Computed values

| Formula | Space group | System | Functional | Computed E_gap [eV] |
|---|---|---|---|---|
| cubic antiperovskite lithium oxybromide | - | - | LDA | 4.25 |
| SnTe2 | - | sheet, two layers, turned 180°, Te over Te | RPBE+D3 | 0.00 |
| WMoSe2Te2 | P3m1, #156 | - | GW (G0W0 from PBE) | 1.06 |
| MnCoPt2Pd2Ni2 | Pmmm | 1 + 1 superlattice | PBE | 0.00 |